DFT results

crystal, system, functional, remark, result
amorphous SiOₓ with x = 1.5 (modelled as Si44O66), "reaction Si-Si + NH3 → Si-NH2 + H-Si of one molecule with one Si-Si bond, mean over 3 typical bonds", r²SCAN+rVV10, "barely checked against measurements; the glass is a bond-switching model; probably about 0.2 eV too low, to judge by coupled cluster on molecules; many such bonds gave no path; at some sites it includes the molecule's move from another atom, where it may react more easily", activation energy relative to the molecule's lowest-energy state next to the bond 3.06 eV
a-Al₂O₃ with an OH site density of 7.2 sites/nm², "MoO2Cl2 adsorbed on a full inhibitor layer of isopropanol (bound by iPrOH + OH* → C3H7O* + H2O; 3.6 per nm²), less one molecule per cell,, 10 Pa gas pressure, 1.11 nm² cell", transition-state theory on HSE06-D3(BJ)//r²SCAN+rVV10, not checked against measurements; one patch of a glass that a learned potential made; the slab has a lower form; with estimated vibrations, "log10 θ_mol,eq (fractional, non-reactive) at 400 °C -3.9"